## HfO$_4$Sn [Cmmm]
DFT-r2SCAN results
average Bader volume of Hf: 9.9 Å^3
average Bader volume of Sn: 10.0 Å^3
average Bader volume of O: 13.6 Å^3

## KCe(SO$_4$)$_2$·H$_2$O [P2$_1$/c]
r2SCAN+U results
bulk modulus K: 35 GPa

## As$_3$La$_4$Te [Pmmm]
r2SCAN+rVV10 results
elastic stiffness constant C$_{44}$: 27.3 GPa
elastic stiffness constant C$_{55}$: 72.0 GPa
elastic stiffness constant C$_{66}$: 27.2 GPa

## SmBi [Fm-3m]
r2SCAN+rVV10 results
minimum samarium–bismuth bond distance d$_{min}$: 3.19 Å

## BaSrZrNbO6 [F-43m]
DFT-r2SCAN results
total magnetic moment per atom: 0.00 μB per atom

## CaCl$_2$H$_6$N$_2$ [Imma]
r2SCAN+rVV10 results
average volume per atom: 12.9 A^3/atom

## V$_2$W$_3$ [P$\bar{1}$]
DFT-r2SCAN results
elastic stiffness constant C$_{11}$: 409 GPa
elastic stiffness constant C$_{12}$: 192 GPa
elastic stiffness constant C$_{13}$: 205 GPa
elastic stiffness constant C$_{22}$: 404 GPa
elastic stiffness constant C$_{23}$: 216 GPa
elastic stiffness constant C$_{33}$: 387 GPa

## Ca2Pd2In3 [C2/m]
DFT-r2SCAN results
Pd 4d orbital occupancy per atom: 9.4
centroid of the occupied Pd 4d PDOS (E$_F$ = 0): -3.22 eV
In 5s orbital occupancy per atom: 1.2
centroid of the occupied In 5s PDOS (E$_F$ = 0): -5.77 eV
In 5p orbital occupancy per atom: 2.4
centroid of the occupied In 5p PDOS (E$_F$ = 0): -2.65 eV

## La$_2$O$_4$Pt [I4/mmm]
DFT-r2SCAN results
real relative permittivity (n² − k²) at 633 nm: 5.6
ε$_2$ at 633 nm: 1.2

## Cl$_8$Cu$_2$InK [P$\bar{1}$]
r2SCAN+rVV10 results
conduction-band effective mass at 6° to the b direction: 8.6 m0
electron m* at 9° relative to the c axis: 10 m0

## Bi$_2$Ca$_2$O$_2$Se$_3$ [C2/m]
DFT-r2SCAN results
minimum bismuth–oxygen bond distance d$_{min}$: 2.11 Å
minimum calcium–oxygen bond distance d$_{min}$: 2.32 Å
minimum bismuth–selenium bond distance d$_{min}$: 2.87 Å

## Rh7Te [Fm-3m]
DFT-r2SCAN results
shortest Rh–Rh distance: 2.73 Å
minimum rhodium–tellurium bond distance d$_{min}$: 2.73 Å

## Ba4AuZn2 [Cmcm]
DFT-r2SCAN results
5d-projected local density of states at the Fermi level per eV per barium atom: 1.07
5d-projected local density of states at the Fermi level per eV per gold atom: 0.038
3d-projected local density of states at the Fermi level per eV per zinc atom: 0.007

## CoSnZr$_4$ [P4/mcc]
DFT-r2SCAN results
density: 7.19 g/cc

## CuPdSe [C2/m]
DFT-r2SCAN results
average volume per atom: 16.6 A^3/atom

## GdNi$_5$Si$_3$ [Pnma]
DFT-r2SCAN results
average volume per atom: 12.9 A^3/atom

## CuPuSSe$_2$Tl [P2$_1$/m]
r2SCAN+rVV10 results
minimum copper–selenium bond distance d$_{min}$: 2.45 Å
minimum plutonium–sulfur bond distance d$_{min}$: 2.72 Å
minimum thallium–sulfur bond distance d$_{min}$: 3.26 Å

## Mo$_6$TaV$_2$ [P$\bar{1}$]
DFT-r2SCAN results
average net Bader charge per Ta atom: 0.25 e
average net Bader charge per V atom: 0.56 e
average net Bader charge per Mo atom: -0.23 e

## CaTe$_4$Y$_2$ [Cmcm]
r2SCAN+rVV10 results
Y 4d orbital occupancy per atom: 1.8
Te 5s orbital occupancy per atom: 1.7
tellurium 5s band centre (filled states only, valence band top at zero): -10.60 eV
Te 5p orbital occupancy per atom: 4.8
tellurium 5p band centre (filled states only, valence band top at zero): -2.16 eV

## δ-cesium tin iodide
r2SCAN+rVV10 results
bulk modulus K: 16 GPa

## La3YSe6 [P21/c]
r2SCAN+rVV10 results
formation energy relative to the convex hull: 76 meV per atom
E$_{coh}$ per atom: 5.58 eV per atom
density: 5.51 g/cc

## BaCa$_2$Zn [I4/mmm]
DFT-r2SCAN results
lightness in the CIE L*a*b* color space: 84
a* value: 3
CIELAB yellow-blue coordinate b*: 14
chroma in the CIE L*a*b* colour space: 14

## Ba$_3$Mo$_2$O$_{18}$P$_4$ [P$\bar{1}$]
r2SCAN+U results
average net Bader charge per Ba atom: 1.71 e
average net Bader charge per Mo atom: 2.72 e
average net Bader charge per P atom: 3.87 e
average net Bader charge per O atom: -1.45 e

## C$_{19}$H$_{15}$NO$_5$ [P$\bar{1}$]
r2SCAN+rVV10 results
effective hole mass 25° away from the [111] direction: 12 m0
effective hole mass 5° away from the [10$\bar{1}$] direction: 18 m0

## Ba$_2$BiGe$_3$Pd$_4$ [P$\bar{4}$m2]
DFT-r2SCAN results
5d-projected local density of states at the Fermi level per eV per barium atom: 0.46
4d-projected local density of states at the Fermi level per eV per palladium atom: 0.29
4s-projected local density of states at the Fermi level per eV per germanium atom: 0.056
4p-projected local density of states at the Fermi level per eV per germanium atom: 0.68
6s-projected local density of states at the Fermi level per eV per bismuth atom: 0.037
6p-projected local density of states at the Fermi level per eV per bismuth atom: 0.44

## AgMg$_2$Zn$_3$ [Fmmm]
DFT-r2SCAN results
electric field gradient V$_{zz}$ at Ag: 6.85 ×10²¹ V/m²
quadrupole asymmetry parameter for silver: 0.14

## Na3Np2HfS6 [C2/m]
DFT-HSE06 results
theoretical bandgap: 0.00 eV

## Br$_4$GdLa$_3$O$_4$ [P4mm]
DFT-r2SCAN results
electric field gradient V$_{zz}$ at Gd: 19.5 ×10²¹ V/m²
quadrupole asymmetry parameter for gadolinium: 0.00
size of the Gd NMR quadrupolar coupling C$_Q$: 600 MHz
position of the highest-frequency peak in the gadolinium NQR spectrum: 300 MHz

## C$_8$H$_{10}$N$_{14}$O$_4$ [P$\bar{1}$]
r2SCAN+rVV10 results
elastic stiffness constant C$_{44}$: 9.0 GPa
elastic stiffness constant C$_{55}$: 8.1 GPa
elastic stiffness constant C$_{66}$: 7.2 GPa
elastic stiffness constant C$_{14}$: 2.8 GPa
elastic stiffness constant C$_{15}$: -3.1 GPa
elastic stiffness constant C$_{16}$: -4.0 GPa

## Ca$_3$N$_3$Rh [Cmcm]
DFT-HSE06 results
theoretical smallest valence-to-conduction band separation at the same k-point: 0.67 eV
theoretical SOC-corrected band gap: 0.69 eV
theoretical smallest direct gap including spin–orbit coupling (SOC): 0.69 eV

## AgBi$_3$S$_5$ [C2/m]
r2SCAN + spin-orbit coupling results
valence-band spin splitting Δ$_v$: 0.00 meV
linear-in-k valence-band spin-splitting parameter: 0.00 eV Å
CB spin splitting: 0.00 meV
spin-splitting strength α in the conduction band: 0.00 eV Å

## La$_2$MgRuSr [P4/mmm], 99Ru nuclear gamma resonance (NGR) spectrum
DFT-r2SCAN results
Ru isomer shift relative to Ru metal: -0.07 mm/s
Ru quadrupole coupling constant: -1.30 mm/s
electric field gradient V$_{zz}$ at Ru: -16.8 ×10²¹ V/m²
quadrupole asymmetry parameter for ruthenium: 0.00